First-principles data

Calculations on a LaSe(100) (Fm-3m)/TiO(20-1) (C2/m) stack with r2SCAN+rVV10 yield a work of separation of 1.17 J/m², a shortest distance across of 2.49 Å and a contact potential of -0.24 eV. Calculations on a MgO(100) (Fm-3m)/In2Si2O7(010) (C2/m) junction with r2SCAN+rVV10 with HSE06 band edges yield a valence offset (film less substrate) of 0.87 eV and a conduction offset (film less substrate) of 2.78 eV. With r2SCAN+rVV10 with HSE06 band edges, we obtain for 1L-PtSeTe/1L-HfS2 (remark: unreliable, as it has next to no gap; this method failed a lab check: barrier for holes) a hole barrier from the lower sheet into the upper of -1.888 eV. Calculations on AuCu deposited on Ge(001) with r2SCAN meta-GGA yield an interface energy of 0.71 J/m². With r2SCAN+rVV10 with HSE06 band edges, we obtain for the SrAg5(11-21) (P6/mmm)/Si2N2O(110) (Cmc21) interface (remark: this method failed a lab check: a barrier's change between two metals on one substrate) an electron barrier of 3.87 eV and a hole barrier of 2.78 eV. With r2SCAN with HSE06 band edges, we obtain for Ga3Be on amorphous HfO2 (remark: a learned potential made the glass; doubtful) a hole barrier of 4.196 eV. Calculations on LiNbO3(11−20) covered by Fe(110) with r2SCAN+rVV10 with HSE06 band edges yield an electron barrier of 0.96 eV. With r2SCAN meta-GGA, we obtain for Mo in place of Pt at the interface of PtSi(001) on Si(001) (0.84×10¹⁴ per cm²) (remark: an idealized interface; this method failed its lab check) an energy relative to the main interface site (as an interstitial, in the interior of Si) of 2.68 eV, an energy relative to the main interface site (in place of Pt, in the third atomic layer of PtSi) of 0.21 eV, an energy relative to the main interface site (in place of Pt, in the fourth atomic layer of PtSi) of 0.00 eV and an energy relative to the main interface site (in place of Pt, in the interior of PtSi) of -0.26 eV. With r2SCAN+rVV10 with HSE06 band edges, we obtain for a MgAl2C2(10-11) (P-3m1)/MgSiN2(100) (Pna21) junction a valence offset (film less substrate) of 1.60 eV and a conduction offset (film less substrate) of -1.46 eV. Calculations on P-4m2 AlGaAs2(001) [zincblende (100)] on F-43m AlAs(100), fit 2 with r2SCAN+rVV10 with dielectric-dependent hybrid r2SCAN band edges (remark: not checked against measurements) yield a valence offset (film less substrate) of 0.34 eV and a conduction offset (film less substrate) of -0.05 eV. With r2SCAN with HSE06 band edges, we obtain for a-HfO2 with an AlCa overlayer (remark: a learned potential made the glass; doubtful) a hole barrier of 4.695 eV. Calculations on Ag(111) on InTaO4(010) (wolframite structure) with r2SCAN+rVV10 with HSE06 band edges yield an electron barrier of 2.21 eV.